Simulation summary

When YCu (Pm-3m) is calculated with r2SCAN meta-GGA, the volume is 20.8 Å³/atom.